Computed values

- polar Pca2_1 Hf0.5Zr0.5O2(001) slab between the (110) faces of two molybdenum electrodes shorted together, 8 cation planes thick, ordered alloy, bcc Mo strained to fit the film, abrupt single-domain model, polarization counted from cubic fluorite, with Zr in place of all the outermost cations at its top interface: RPBE on r²SCAN+rVV10 geometries (remark: not checked against measurements; such voltages were far off in lab checks, mostly with the wrong sign) built-in bias from the top-minus-bottom electron barrier difference at zero electric displacement 0.39 V
- short-circuited Ni(001)/PbZr0.5Ti0.5O3(001)/Ni(001) capacitor with a tetragonal P4mm film, 16 cation planes thick, ending in (Zr,Ti)O2 below and PbO above, ordered alloy, fcc Ni strained to fit the film, single domain: r²SCAN+rVV10 (remark: not checked against measurements; an interface reacted; carriers spilled into the film in r2SCAN+rVV10, so barriers and fields reflect a pinned band edge, not the interface; such voltages were far off in lab checks, mostly with the wrong sign) built-in bias from the top-minus-bottom electron barrier difference at zero electric displacement 0.46 V
- a shorted capacitor of polar (Pca21) Hf0.5Zr0.5O2 (001) between Ti-ended TiN(111) electrodes, 8 cation planes thick, ordered alloy, rock-salt TiN strained to fit the film, abrupt single-domain model, polarization counted from cubic fluorite, with Hf in place of all the outermost cations at its top interface: TASK on r²SCAN+rVV10 geometries (remark: not checked against measurements; such voltages were far off in lab checks, mostly with the wrong sign) built-in bias from the top-minus-bottom electron barrier difference at zero electric displacement 0.30 V
- wurtzite AlN(0001) film sandwiched between two Pt(111) electrodes under short-circuit boundary conditions, 8 cation planes thick, fcc Pt strained to fit the film, abrupt single-domain model, with 1/3 H added for each outermost cation at its top interface: TASK on r²SCAN+rVV10 geometries (remark: not checked against measurements; an electrode reconstructed; such voltages were far off in lab checks, mostly with the wrong sign) built-in bias from the top-minus-bottom electron barrier difference at zero electric displacement -0.14 V